Calculated properties

B20-type manganese monogermanide, dilute As dopant | DFT-r2SCAN | heat of solution of As: -0.13 eV | heat of solution of As at saturation: 0.48 eV | change of volume by one atom of As: 2.1 Å³ | excess of the heat at saturation over that from the element: 0.61 eV
Rh3NiSi4 (space group R3), dilute As dopant | DFT-r2SCAN | heat of solution of As: 1.37 eV | heat of solution of As at saturation: 1.57 eV | change of volume by one atom of As: 4.5 Å³ | excess of the heat at saturation over that from the element: 0.20 eV